Calculated properties

With r2SCAN on r2SCAN+rVV10 geometries, we obtain for a surface Zr atom (bonded to 6 O, and to S of the adsorbate; 1.3 Å below the adsorbate-free surface's top heavy atom) beside reacted BuSH (split into C4H9S (on Zr) and H (on O)) on ZrO2(-111) (monoclinic, clean surface) (coverage 0.75 × 10¹⁴ cm⁻²) (remark: other products may be lower) a Bader charge of Zr (ground state) of 2.58 e and a Bader charge of Zr (with the core hole, counting its charge) of 2.57 e. With r2SCAN, we obtain for a complex of oxygen-site fluorine and zirconium-site yttrium in HfZrO4 (Pc) (polar orthorhombic phase, Hf and Zr in alternate (001) planes, charge -2, on the O site with 2 Zr at 2.04 to 2.16 Å and 1 Hf at 2.13 Å, atom: Zr with 6 O at 2.10 to 2.42 Å and 1 F at 2.32 Å, 2.3 Å from the defect) a Bader charge of Zr (ground state) of 2.23 e and a change in the Bader charge of Zr (from the perfect crystal) of -0.44 e.